Simulation summary

With DFT (PBE), we obtain for As₂OSr₄ (space group I4/mmm, tetragonal) an average volume per atom of 28 Å³/atom.
Calculations on Li₂O₆SiTe (space group C2, monoclinic) with r2SCAN meta-GGA yield an average volume per atom of 10 Å³/atom.